First-principles data

alpha-Bi, under biaxial strain of +1.6% in the (11-20) plane by mBEEF => D(E) averaged from about 0.2 eV below to about 0.2 eV above EF 0.084 states/eV per atom, E_strain 2.456 meV/atom, mean in-plane stress σ∥ (positive = tensile) 0.946 GPa
trigonal ReMoS3Te in P3m1, under an applied pressure of 1.5 GPa by vdW-DF3-opt1 => D(E) averaged from about 0.2 eV below to about 0.2 eV above EF 0.353 states/eV per atom
tetragonal Rh2ZnIn in P4/mmm by HSE06 => D(E) averaged from about 0.2 eV below to about 0.2 eV above EF 0.265 states/eV per atom, average Fermi velocity 7.584 10⁵ m/s, G_VRH 84.49 GPa, VRH Young's modulus 219.2 GPa, C11 265.9 GPa, C12 134.4 GPa
TaNbPd3 in Cmcm, on the lattice of TaNbAu3 by PBEsol => D(E) averaged from about 0.2 eV below to about 0.2 eV above EF 0.720 states/eV per atom